First-principles data

At the HSE06 level, Fe2W2O9 (space group C2/c) shows a site magnetic moment (max.) of 3.81 Bohr magnetons, a magnetic polarization J of 0.00 T and an energy of the lowest non-ferromagnetic order relative to the ferromagnetic state of -245 meV per magnetic atom.

According to r2SCAN, Fe₅CuN₄ (space group P-4m2) has a site magnetic moment (max.) of 3.13 Bohr magnetons, a magnetic polarization J of 0.30 T, an absolute value of the spin polarization at EF of 6 % and an energy of the lowest non-ferromagnetic order relative to the ferromagnetic state of -143 meV per magnetic atom.